compound & system & functional & remark & E$_B$(O 1s) − ⟨E$_B$(O 1s, defect-free film)⟩ [eV] \\
\hline
amorphous form of InGaZnO$_4$ & O atom (neighbours Ga at 1.85 Å (which has 4 O), Zn at 2.00 Å (4 O), In at 2.09 Å (6 O), Zn at 2.14 Å (5 O); 2.42 Å from the defect) at interstitial H (charge -1; as H on metal; nearest metals Zn at 1.6 Å, Zn at 1.7 Å, Ga at 2.5 Å, Ga at 2.8 Å and In at 3.5 Å) & HSE06 ΔSCF on r2SCAN geometries & not checked against measurements; a learned potential made the glass; usually not the lowest form at this charge; includes a lasting rearrangement of the glass; without the cell's charged background, about 0.2 eV higher per unit of positive charge & -0.09 \\